{"formula": "Co₂YGe₂", "sg": "I4/mmm, no. 139", "xc": "r²SCAN", "density of states N(E) averaged over approximately EF ± 0.2 eV [states/eV per atom]": 0.515}
{"formula": "Al₂InZr", "sg": "P4/mmm, no. 123", "xc": "HSE06", "density of states N(E) averaged over approximately EF ± 0.2 eV [states/eV per atom]": 0.465, "Hill shear modulus [GPa]": 46.54, "VRH-averaged elastic modulus E [GPa]": 120.6, "elastic stiffness c11 [GPa]": 144.7, "elastic stiffness c12 [GPa]": 94.50, "elastic stiffness c13 [GPa]": 58.22}
{"formula": "CuMoNbZr", "sg": "F-43m, no. 216", "case": "on the lattice of ZrNbMoIr", "xc": "SCAN", "density of states N(E) averaged over approximately EF ± 0.2 eV [states/eV per atom]": 0.833, "⟨vF⟩ [10⁵ m/s]": 3.955}
{"formula": "Ti2Pd3Ag", "sg": "P4mm", "xc": "LDA", "density of states N(E) averaged over approximately EF ± 0.2 eV [states/eV per atom]": 0.444}
{"formula": "Cd₃MgBa₂Ge₄", "sg": "C222, no. 21", "case": "+1% biaxial strain in the (001) plane, other dimensions held", "xc": "r²SCAN", "density of states N(E) averaged over approximately EF ± 0.2 eV [states/eV per atom]": 0.295, "strain energy Es [meV/atom]": 1.798, "mean in-plane stress (negative in compression) [GPa]": 1.087}
{"formula": "Pd2CuSn", "sg": "I4/mmm", "case": "-4.5% biaxial strain in the (010) plane", "xc": "TM", "density of states N(E) averaged over approximately EF ± 0.2 eV [states/eV per atom]": 0.325, "⟨vF⟩ [10⁵ m/s]": 9.359, "strain energy Es [meV/atom]": 32.86, "mean in-plane stress (negative in compression) [GPa]": -7.363}
{"formula": "Co₂RuV", "sg": "P4/mmm, no. 123", "xc": "LDA (VWN)", "density of states N(E) averaged over approximately EF ± 0.2 eV [states/eV per atom]": 1.004, "⟨vF⟩ [10⁵ m/s]": 3.279}
{"formula": "Mn3Pb", "sg": "Fm-3m", "xc": "r²SCAN", "remark": "not the ground state", "density of states N(E) averaged over approximately EF ± 0.2 eV [states/eV per atom]": 0.901, "⟨vF⟩ [10⁵ m/s]": 3.148, "degree of spin polarisation around EF [%]": -70.06, "maximum site-projected spin moment [Bohr magnetons]": 4.099}
{"formula": "MoLaN₂", "sg": "P4/mmm, no. 123", "xc": "r²SCAN", "density of states N(E) averaged over approximately EF ± 0.2 eV [states/eV per atom]": 0.317, "⟨vF⟩ [10⁵ m/s]": 6.938, "ħω_p (directional average) [eV]": 5.379, "ωp (basal plane) [eV]": 6.044, "free-carrier plasma energy in the c direction [eV]": 3.708, "bulk resistivity × MFP, directional mean [10⁻¹⁶ Ω m²]": 12.09}
{"formula": "WNbCSn", "sg": "P-3m1, no. 164", "xc": "r2SCAN+SOC", "density of states N(E) averaged over approximately EF ± 0.2 eV [states/eV per atom]": 0.545}
{"formula": "Ag₃Zn₂Sr", "sg": "P6/mmm, no. 191", "case": "on the lattice of SrMg2Ag3", "xc": "optB88-vdW", "density of states N(E) averaged over approximately EF ± 0.2 eV [states/eV per atom]": 0.332}
{"formula": "AlZnAu₂Li", "sg": "P3m1, no. 156", "xc": "r2SCAN-L", "density of states N(E) averaged over approximately EF ± 0.2 eV [states/eV per atom]": 0.336}
{"formula": "Ag2CuSbTe4", "sg": "I-42m", "xc": "mTASK", "density of states N(E) averaged over approximately EF ± 0.2 eV [states/eV per atom]": 0.255}
{"formula": "ZnNiSi", "sg": "P4₂/mmc, no. 131", "xc": "SCAN", "density of states N(E) averaged over approximately EF ± 0.2 eV [states/eV per atom]": 0.460}
{"formula": "MnP-type nickel monosilicide", "case": "+2% biaxial strain in the (100) plane, other dimensions held", "xc": "HSE06", "remark": "doubtful", "density of states N(E) averaged over approximately EF ± 0.2 eV [states/eV per atom]": 0.210}
{"formula": "Mg3Au2In", "sg": "P4/mmm", "xc": "rVV10", "density of states N(E) averaged over approximately EF ± 0.2 eV [states/eV per atom]": 0.339}
{"formula": "Li₂Ti", "sg": "P6/mmm, no. 191", "case": "on the lattice of TiAg2", "xc": "optB86b-vdW+SOC", "density of states N(E) averaged over approximately EF ± 0.2 eV [states/eV per atom]": 0.955}
{"formula": "C15b Laves phase Ni₄MgCa", "xc": "HSEsol", "remark": "doubtful: a missing or small moment may come from starting with too little spin, or none", "density of states N(E) averaged over approximately EF ± 0.2 eV [states/eV per atom]": 0.671}
{"formula": "Ir₂TaMg", "sg": "P4/mmm, no. 123", "xc": "HSE06", "density of states N(E) averaged over approximately EF ± 0.2 eV [states/eV per atom]": 0.410, "⟨vF⟩ [10⁵ m/s]": 7.216}
{"formula": "Ga₃Ru₄Mn", "sg": "R-3m, no. 166", "case": "on the lattice of MnCo4Ga3", "xc": "HSE03", "density of states N(E) averaged over approximately EF ± 0.2 eV [states/eV per atom]": 0.615, "degree of spin polarisation around EF [%]": 59.13, "maximum site-projected spin moment [Bohr magnetons]": 3.788}
{"formula": "TaNb4Mo", "sg": "Cmmm", "case": "+2% uniaxial strain along [100]", "xc": "vdW-DF3-opt2", "density of states N(E) averaged over approximately EF ± 0.2 eV [states/eV per atom]": 1.216}
{"formula": "Ni₂ZrMg", "sg": "Amm2, no. 38", "xc": "PBEsol", "density of states N(E) averaged over approximately EF ± 0.2 eV [states/eV per atom]": 0.706, "Hill shear modulus [GPa]": 37.18, "VRH-averaged elastic modulus E [GPa]": 100.3, "ħω_p (directional average) [eV]": 3.873, "bulk resistivity × MFP, directional mean [10⁻¹⁶ Ω m²]": 13.17, "VRH Poisson's ratio": 0.348}
{"formula": "SnAgAu₂", "sg": "P4/mmm, no. 123", "xc": "PBEsol", "density of states N(E) averaged over approximately EF ± 0.2 eV [states/eV per atom]": 0.276, "⟨vF⟩ [10⁵ m/s]": 10.12, "Hill shear modulus [GPa]": 23.91, "VRH-averaged elastic modulus E [GPa]": 67.11, "elastic stiffness c11 [GPa]": 123.2, "elastic stiffness c12 [GPa]": 110.8}
{"formula": "HfTiZrN₃", "sg": "Imm2, no. 44", "xc": "TM", "density of states N(E) averaged over approximately EF ± 0.2 eV [states/eV per atom]": 0.391}
{"formula": "Pb₂CdAs₂", "sg": "R-3m, no. 166", "case": "on the lattice of CdSn2As2", "xc": "rVV10", "density of states N(E) averaged over approximately EF ± 0.2 eV [states/eV per atom]": 0.285}
{"formula": "Al₃ZnHf₃Si₂", "sg": "P-62m, no. 189", "xc": "r²SCAN", "density of states N(E) averaged over approximately EF ± 0.2 eV [states/eV per atom]": 0.496}
{"formula": "Pd₅Rh", "sg": "P4/mmm, no. 123", "case": "-3% biaxial strain in the (100) plane", "xc": "r²SCAN", "density of states N(E) averaged over approximately EF ± 0.2 eV [states/eV per atom]": 1.744, "strain energy Es [meV/atom]": 21.58, "mean in-plane stress (negative in compression) [GPa]": -7.569}
{"formula": "SrPdP", "sg": "P-6m2", "xc": "LDA", "density of states N(E) averaged over approximately EF ± 0.2 eV [states/eV per atom]": 0.445, "⟨vF⟩ [10⁵ m/s]": 6.203}
{"formula": "D022 NbAl3", "sg": "I4/mmm", "case": "-1.5% uniaxial strain along [100], other dimensions held", "xc": "MS-B86bl", "density of states N(E) averaged over approximately EF ± 0.2 eV [states/eV per atom]": 0.151, "⟨vF⟩ [10⁵ m/s]": 2.937, "strain energy Es [meV/atom]": 3.025, "uniaxial stress (+ tensile, − compressive) [GPa]": -3.915}
{"formula": "Ga₄YSr", "sg": "I-4m2, no. 119", "xc": "r²SCAN", "density of states N(E) averaged over approximately EF ± 0.2 eV [states/eV per atom]": 0.524}
{"formula": "TiGaAl", "sg": "P-6m2", "case": "on the lattice of ScGaAl", "xc": "HSE06", "density of states N(E) averaged over approximately EF ± 0.2 eV [states/eV per atom]": 0.482, "⟨vF⟩ [10⁵ m/s]": 4.952}
{"formula": "In₂ZnLaAl", "sg": "I4mm, no. 107", "xc": "r²SCAN", "density of states N(E) averaged over approximately EF ± 0.2 eV [states/eV per atom]": 0.260, "ħω_p (directional average) [eV]": 3.518, "ωp (basal plane) [eV]": 3.992, "free-carrier plasma energy in the c direction [eV]": 2.293, "bulk resistivity × MFP, directional mean [10⁻¹⁶ Ω m²]": 30.76, "in-plane ρ0 × λ (⊥ c) [10⁻¹⁶ Ω m²]": 24.71}